With MVS, we obtain for Sr2RuCoO6 [C2/m] a R(589 nm) of 31.28 %, a 589 nm refractive index of 1.749, an optical constant k at λ = 589 nm of 1.620, a 193 nm refractive index of 1.246 and an optical constant k at λ = 193 nm of 0.920.
With r2SCAN+SOC, we obtain for Pb4CdS2Se3 [R-3m] (on the lattice of Pb4MgS2Se3) a calculated bandgap energy of 0.32 eV.
With r²SCAN, we obtain for CuAl2PSe2 [I-4m2] (remark: doubtful) a m_e* of 0.51 m_e.
With HSE06, we obtain for Ca3Ga [P4/mmm] a volume of 33.8 Å3/atom.
With r²SCAN, we obtain for Sn2Cd3Hg3Se2Te6 [P1] a volume of 33.1 Å3/atom.
With PBEsol, we obtain for GeSi5 [P2/c] (+3% biaxial (001) strain at constant perpendicular cell length) (remark: doubtful: the gap is so narrow that the bands may be inverted) a m_e* of 0.28 m_e.
Calculations on Pb2ZrSnO6 [Pmm2] (-1% biaxial strain in the (001) plane) with HSE06 yield a longest Sn–X distance (X = first-shell neighbor) of 2.107 Å and a lattice strain Δd/d_0 of the (001) planes of 0.835 %.
Calculations on Ta2W3Co4 [P-3m1] with EAM (force field) yield a C44 of 54.67 GPa, a Poisson's ratio (Hill) of 0.354, a longitudinal sound velocity v_l (polycrystalline) of 4.410 km s⁻¹, a S-wave velocity of the polycrystalline material of 2.098 km s⁻¹ and an elastic-constant Debye temperature T_D of 288.9 K.